DFT results

r²SCAN gives hexagonal YIn₂ in P6/mmm a DOS at E_F of 0.45 per eV per atom.
r2SCAN+U predicts that monoclinic CuPdP₂O₇ in C2 has an energy above the convex hull of 36 meV per atom and a mass density of 4.34 g/cm³.
r2SCAN+U predicts that monoclinic Sr₂MnMoO₆ in C2/c has an electron DOS mass m_de of 2.1 m_e, a conduction band effective density of states N_c at room temperature of 7.5e+19 cm⁻³, a splitting between the lowest CB and the next like-spin CB of 0.11 eV, an effective mass (holes) of 0.87 m_e, a hole DOS effective mass of 4.2 m_e and an effective density of states at the valence band edge at room temperature of 2.2e+20 cm⁻³.
r²SCAN gives orthorhombic Ti₄Mn₃Rh in Pmmm a J_s of 0.16 T and a spin polarization at the Fermi level of -73 %.
r²SCAN gives orthorhombic La₂RhZn₃ in Pmm2 a La-5d N(E_F) per eV per La atom of 1.12, a La-4f N(E_F) per eV per La atom of 0.13, a Rh-4d N(E_F) per eV per Rh atom of 0.30 and a Zn-3d N(E_F) per eV per Zn atom of 0.011.
r2SCAN+U predicts that orthorhombic CaCuO₂ in Pnma has an average Bader volume of Ca of 11.0 Å³, an average Bader volume of Cu of 10.1 Å³ and an average Bader volume of O of 12.4 Å³.
r2SCAN+U gives monoclinic Co₃(PO₄)₄ in P2₁/c an effective mass of electrons along the crystallographic b axis of 5.0 m_e and an electron m* (∥ a) of 50 m_e.
r²SCAN predicts that rhombohedral K₂TlSc₃F₁₂ in R-3m has an electron band mass of 7.70 m_e.